Simulation summary

At the LDA level, the (11-20) surface of Ti2CAs (R-3m) (4.8 Å film) shows a D(E) averaged from about 0.2 eV below to about 0.2 eV above E_F of 0.586 states/eV per atom.

According to vdW-DF3-opt1, the (10-10) face of hexagonal AlCu3La2 (P6_3/mmc) (thickness t = 9.6 Å) has a D(E) averaged from about 0.2 eV below to about 0.2 eV above E_F of 0.765 states/eV per atom.

According to HSE, a (0001)-oriented film of Co9WTa2 (t_film ≈ 12 Å, surface ∥ parent {111}_cubic) has a D(E) averaged from about 0.2 eV below to about 0.2 eV above E_F of 0.470 states/eV per atom.

According to HISS, Nb4NiInC2 (P-6m2) has a D(E) averaged from about 0.2 eV below to about 0.2 eV above E_F of 0.309 states/eV per atom.

According to r2SCAN+SOC, the (110) surface of YScRhPt (P4mm) (7.0 Å film) (remark: doubtful) has a D(E) averaged from about 0.2 eV below to about 0.2 eV above E_F of 0.641 states/eV per atom.

At the HISS level, TiCo (Pnma) shows a D(E) averaged from about 0.2 eV below to about 0.2 eV above E_F of 0.606 states/eV per atom.

At the LDA level, the (10-10) face of hexagonal Au3Co2Ti3 (P-62m) (thickness t = 11.8 Å) shows a D(E) averaged from about 0.2 eV below to about 0.2 eV above E_F of 1.014 states/eV per atom.

At the HSE03 level, orthorhombic Ni5Pt2Mn3 (Pmmm) shows a D(E) averaged from about 0.2 eV below to about 0.2 eV above E_F of 0.226 states/eV per atom, a spin polarisation in the vicinity of the Fermi level of -3.44 % and a largest on-site spin moment of 4.025 Bohr magnetons.

At the HLE17 level, the (100) face of tetragonal AlIr2HfSr (I-4m2) (thickness t = 4.2 Å) shows a D(E) averaged from about 0.2 eV below to about 0.2 eV above E_F of 0.852 states/eV per atom.

According to r2SCAN+rVV10, the (001) face of tetragonal Ni2Cr (I4/mmm) (thickness t = 5.3 Å) has a D(E) averaged from about 0.2 eV below to about 0.2 eV above E_F of 1.295 states/eV per atom.

According to r²SCAN, orthorhombic NiPt3Co4 (Immm) has a D(E) averaged from about 0.2 eV below to about 0.2 eV above E_F of 0.723 states/eV per atom, a spin polarisation in the vicinity of the Fermi level of -70.05 % and a largest on-site spin moment of 2.109 Bohr magnetons.

According to GGA-PBEsol, the (100) face of tetragonal NiIr2O6 (P4_2/mnm) (thickness t = 8.9 Å) has a D(E) averaged from about 0.2 eV below to about 0.2 eV above E_F of 0.663 states/eV per atom, a spin polarisation in the vicinity of the Fermi level of -7.95 % and a largest on-site spin moment of 0.858 Bohr magnetons.

According to LDA, the (100) surface of NbMo4 (I4/m) (10.6 Å film) has a D(E) averaged from about 0.2 eV below to about 0.2 eV above E_F of 0.950 states/eV per atom.

At the GGA-PBEsol level, the (110) face of tetragonal MoW2Ge2Si4 (I4mm) (thickness t = 6.9 Å) shows a D(E) averaged from about 0.2 eV below to about 0.2 eV above E_F of 0.722 states/eV per atom.

According to r2SCAN+SOC, tetragonal Ru5TiSi4 (P4/mmm) has a D(E) averaged from about 0.2 eV below to about 0.2 eV above E_F of 0.216 states/eV per atom.

According to HSE, the (101) surface of Rh5Ni4 (I4/mmm) (9.9 Å film) has a D(E) averaged from about 0.2 eV below to about 0.2 eV above E_F of 0.367 states/eV per atom, a spin polarisation in the vicinity of the Fermi level of -30.35 % and a largest on-site spin moment of 1.267 Bohr magnetons.

According to r²SCAN, the (101) surface of Ta4GaB (P4/mcc) (9.6 Å film) has a D(E) averaged from about 0.2 eV below to about 0.2 eV above E_F of 0.652 states/eV per atom.

According to HSE, a (001)-oriented film of Nb (~14 Å thick) has a D(E) averaged from about 0.2 eV below to about 0.2 eV above E_F of 0.905 states/eV per atom.

According to HSE, Hf3Zr2Mn (Cmmm) has a D(E) averaged from about 0.2 eV below to about 0.2 eV above E_F of 0.393 states/eV per atom.

At the LDA level, tetragonal Ga2CuPdBa (P4/nmm) shows a D(E) averaged from about 0.2 eV below to about 0.2 eV above E_F of 0.499 states/eV per atom.

At the GGA-PBEsol level, orthorhombic WTaN2 (Cmc2_1) shows a D(E) averaged from about 0.2 eV below to about 0.2 eV above E_F of 0.417 states/eV per atom.

At the HSE level, the (100) surface of MnNiCu2 (I-4m2) (5.4 Å film) (remark: doubtful) shows a D(E) averaged from about 0.2 eV below to about 0.2 eV above E_F of 0.252 states/eV per atom and a spin polarisation in the vicinity of the Fermi level of -12.67 %.

According to GGA-PBEsol, the (100) face of tetragonal Al4RhY2Ge2 (I4/mmm) (thickness t = 8.3 Å) has a D(E) averaged from about 0.2 eV below to about 0.2 eV above E_F of 0.525 states/eV per atom.

At the r²SCAN level, a (110)-oriented film of AuY2Mg (~8 Å thick) shows a D(E) averaged from about 0.2 eV below to about 0.2 eV above E_F of 0.902 states/eV per atom.

At the HSE level, D022 Ni3Mo (I4/mmm) shows a D(E) averaged from about 0.2 eV below to about 0.2 eV above E_F of 0.543 states/eV per atom and an average Fermi velocity of 4.370 10⁵ m/s.

At the r²SCAN level, the (100) face of orthorhombic Bi7La3 (Cmmm) (thickness t = 9.7 Å) shows a D(E) averaged from about 0.2 eV below to about 0.2 eV above E_F of 0.460 states/eV per atom.

According to GGA-PBEsol, the (100) surface of PtAg2 (P2/m) (13.8 Å film) has a D(E) averaged from about 0.2 eV below to about 0.2 eV above E_F of 0.422 states/eV per atom.

At the TM level, a 2D sheet of tetragonal V2Se (P4/nmm) (1L) shows a D(E) averaged from about 0.2 eV below to about 0.2 eV above E_F of 0.855 states/eV per atom.

At the SCAN+rVV10 level, the (001) face of orthorhombic Pt2LaGe (Cmcm) (thickness t = 12.5 Å) shows a D(E) averaged from about 0.2 eV below to about 0.2 eV above E_F of 0.432 states/eV per atom.

According to HSE, the (110) face of tetragonal CaSr4Ba (P4/mmm) (thickness t = 13.3 Å) has a D(E) averaged from about 0.2 eV below to about 0.2 eV above E_F of 1.118 states/eV per atom.

According to GGA-PBEsol, the (101) surface of Ta4GeSi (P4/mcc) (5.9 Å film) has a D(E) averaged from about 0.2 eV below to about 0.2 eV above E_F of 0.909 states/eV per atom.

According to GGA-PBEsol, the (010) face of orthorhombic Ga2PdY (Cmcm) (thickness t = 5.0 Å) has a D(E) averaged from about 0.2 eV below to about 0.2 eV above E_F of 0.735 states/eV per atom.